Simulation summary

two-step thermal ALD of TaN (TaI$_5$ pulse, then N$_2$H$_4$ pulse) on N-terminated ε-TaN(10$\bar{1}$1), doses: 10 Pa for 2 s then 100 Pa for 10 s, with 5 s purges by a mean-field microkinetic model on rev-vdW-DF2 (worse than guessing on published processes) (remark: this model missed its lab check; the model lacks some of a nitride's states, so a lack of growth may be false; by-products leave only because the model's crowding weakens their binding; self-limited growth; the amount may depend on the film's assumed reach) => net GPC (N, 400 °C) 4.1 atoms/nm², net GPC (Ta, 400 °C) 3.6 atoms/nm²